Computed values

Task: estimate the r2SCAN+rVV10 result for the reaction N-SiH3* + NH3 + NH3 → N-SiH2(NH2)* + H2 + NH3 (co-reactant's ligand exchange; following N-H* + SiH3(NiPr2) → N-SiH3* + HNiPr2; the grafted Si is bonded to one NH of the surface) on β-Si$_{3}$N$_{4}$(0001) bearing 6.0 NH$_{2}$ groups and 6.0 NH groups per nm² (slab model with a 1.50 nm² lateral cell) (remark: not checked against measurements).
Answer: pre-reaction co-adsorption energy of both molecules, negative for binding -0.70 eV, reaction energy ΔE, separated reactants → separated products -0.51 eV, reaction energy ΔE, separated reactants → adsorbed products (before desorption) -0.93 eV and desorption energy E$_{des}$ of both volatile products 0.42 eV

Q: What does r2SCAN on r2SCAN+rVV10 geometries give for an N atom (in NH2; bonded to 2 H, and to O of the surface; accepting an H bond from O, donating an H bond to O) of reacted NH (turned into NH2 (with H from the slab, on O)) on low-cristobalite SiO$_{2}$ (101) facet terminated by single silanols at 4.9/nm² (adsorbed at a surface density of 0.61 × 10¹⁴ per cm²) (remark: other products may be lower)?
A: The ground-state QTAIM charge of N is -0.65 e, the N Bader charge (core-hole state, incl. hole charge) is -0.78 e and the increase in the adsorbate's Bader electron population with the core hole (an overestimate of the charge transfer) is 0.58.

Q: What does B2GP-PLYP-D3(BJ)//ωB97X-D3(BJ) give for the reaction Si(NSi$_{2}$H$_{6}$)(g) + e⁻ → Si⁺(g) + NSi$_{2}$H$_{6}$(g) + 2e⁻ (remark: not checked against measurements)?
A: The thermochemical threshold at 0 K is 12.58 eV.

Q: What does r2SCAN+rVV10 give for ZrO$_{2}$:Mg (Pca2₁, 3.12% cation-site substitution, 1.56% of O sites vacant for charge balance) (-1% biaxially strained (111) film, disorder represented by a single Zr$_{31}$MgO$_{63}$ SQS, concerted polarization flip, polar and spacer layers exchanging roles)?
A: The average displacement of the anions with respect to the cations is 0.562 Å and the effective charge per anion over the polarisation reversal path is -1.97 e.